Calculated properties

crystal & system & functional & remark & result \\
\hline
indium gallium oxide (amorphous, 1 In per 1 Ga) & O atom (bonded to 1 In and 2 Ga; 2.94 Å from the defect) at an O vacancy holding two H (charge 0; as two H on metals; the missing O was bonded to 2 In and 1 Ga; nearest metals Ga at 1.7 Å, In at 2.2 Å, In at 2.2 Å, In at 3.6 Å and Ga at 3.7 Å) & r²SCAN & such values missed their lab check; a learned potential made the glass & ¹⁷O C_Q 5.24 MHz; η$_Q$ 0.45 \\
monoclinic zirconium dioxide & C at the O position (CO), O site, CN = 3 (Zr), d$_{avg}$ = 2.09 Å, M = 1 μB (q = +5), 0 μB (q = +4), metastable at q = +4 & HSE06 & it has rearranged away from the named sites; one charge is never the lowest (negative U); such barriers missed their lab check, and real ones can be far lower & activation barrier for capture of an electron at charge +5, Marcus model 0.15 eV \\
the reaction Al(CH3CH(CH2)CH3)3* → Al(CH3CH(CH2)CH3)2* + CH3CH(CH2)CH3* on Al/Cu-terminated θ-CuAl2(101) & - & RPBE//rev-vdW-DF2 & - & E$_{TS}$ relative to the gas-phase reactant 0.68 eV \\
N$_2$O adsorption complex on clean Cu(100) & coverage 0.99 per nm², reacted: split into N2 (on Cu) and O (on Cu), 1 N-O bond opened & vdW-DF2 & the same calculation in r2SCAN+rVV10 missed its lab check; other products may be lower & energy change on reactive adsorption of the gas-phase molecule (negative if exothermic) -2.66 eV \\